V3Mo [Cmcm], (110) surface, 4.9 Å film / HSEsol / computed VBM–CBM gap 0.00 eV